Computed values

SnPt2S6 (P-3m1) was studied in HSE06@PBE, where its calculated widest gap near the Fermi level equals 0.772 eV and its calculated gap between filled and empty levels equals 0.772 eV.
A neutral missing Sb atom (VSb) (next to 1 S and 5 Te) in a sheet of ordered Sb2S1.5Te1.5 (20-atom cell) was studied in PBE+D3, where its calculated widest gap near the Fermi level equals 0.497 eV and its calculated gap between filled and empty levels equals 0.000 eV.
Within PBE0, Ag incorporated on the Zn sublattice (AgZn) (site 2 of 5) in MgZn5O6 (P3m1, #156) (1 in 15) is found to have a calculated widest gap near the Fermi level of 1.825 eV, a calculated gap between filled and empty levels of 0.000 eV and a largest spin moment on one atom of 0.280 μB.
Within HSE06+D3(BJ), a neutral missing In atom (VIn) in Cu2InAlO4 (Pnnm, #58) (32-atom cell) is found to have a calculated widest gap near the Fermi level of 0.753 eV, a calculated gap between filled and empty levels of 0.000 eV, a net spin moment of the cell of 3 μB and a largest spin moment on one atom of 0.412 μB.
Within DFT (LDA), geikielite (magnesium titanate) is found to have a calculated widest gap near the Fermi level of 3.557 eV and a calculated gap between filled and empty levels of 3.557 eV. Experiment gives it a band gap of 3.7 eV (geikielite).
Ba2BiSbO4Cl2 (Amm2, #38) was studied in DFT-PBE, where its calculated widest gap near the Fermi level equals 2.983 eV and its calculated gap between filled and empty levels equals 2.983 eV.
A neutral missing Zr atom (VZr) (site 1 of 2) in HfZr2TiO8 (Pm, #6) (24-atom cell) was studied in hybrid DFT (HSE06), where its calculated widest gap near the Fermi level equals 1.510 eV, its calculated gap between filled and empty levels equals 0.082 eV, its net spin moment of the cell equals 4 μB and its largest spin moment on one atom equals 0.904 μB.
Within HSE06@PBE, a neutral missing Si atom (VSi) in thortveitite-type indium disilicate (33-atom cell) (remark: doubtful) is found to have a calculated widest gap near the Fermi level of 1.982 eV.
In2GaAlN4 (Pm, #6) was studied in DFT (LDA), where its calculated widest gap near the Fermi level equals 0.823 eV and its calculated gap between filled and empty levels equals 0.823 eV.
Hg incorporated on the Al sublattice (HgAl) (site 2 of 2) in ScInAl2S6 (R3, #146) (25% Hg) was studied in DFT (LDA), where its calculated widest gap near the Fermi level equals 1.569 eV and its calculated gap between filled and empty levels equals 0.000 eV.
AlBN2 (P3m1, #156) (under -1.6% of biaxial strain in the (0001) plane) was studied in TPSS, where its calculated widest gap near the Fermi level equals 3.926 eV and its calculated gap between filled and empty levels equals 3.926 eV.
A neutral missing Ru atom (VRu) (next to 2 Ge, 6 Ru and 5 Si) in ordered RuGe0.25Si0.75 (R3, #146) (32-atom cell) was studied in hybrid DFT (HSE06), where its calculated widest gap near the Fermi level equals 0.512 eV and its calculated gap between filled and empty levels equals 0.000 eV.